DFT results

Compound  Symmetry  Case  Theory  Remark  Result
wurtzite BeO  P63mc, hexagonal  substitutional lithium on the beryllium site, charge -1, atom: Be with 4 O at 1.58 to 1.67 Å, 2.7 Å from the defect  r²SCAN ΔSCF  such values missed their lab check, which had only other elements  core-level Be 1s binding-energy shift (relative to the perfect crystal) -0.81 eV
β-Ga2O3  C2/m  Be on Ga's site next to C on O's site, charge +1, on the O site with 3 Ga at 1.84 to 1.94 Å and the Ga site with 4 O at 1.84 to 1.87 Å, atom: Be with 2 O at 1.52 to 1.55 Å and 1 C at 1.68 Å, part of the defect  r²SCAN ΔSCF  such values missed their lab check, which had only other elements  core-level Be 1s binding-energy shift (relative to Be on Ga's site at charge -1) -0.12 eV
wurtzite AlN  -  pair made of substitutional gallium on the aluminum site and substitutional beryllium on the aluminum site, charge -1, atom: Be with 4 N at 1.82 to 1.84 Å, part of the defect  PBEsol ΔSCF on r²SCAN geometries  such values missed their lab check, which had only other elements  core-level Be 1s binding-energy shift (relative to Be on Al's site at charge -1) -0.03 eV